First-principles data

[DFT-HSE06] trigonal Nb3CrAl2C2(11-20) in No. 156, 7.6 Å thick film (remark: doubtful): work function = 3.58 eV
[DFT-HSE06] rhombohedral Cd4Hg3Te7 in No. 160, Mg incorporated on the Cd sublattice (site 3 of 4), 1 out of 12: computed widest gap near the Fermi level = 0.643 eV, computed gap between filled and empty levels = 0.643 eV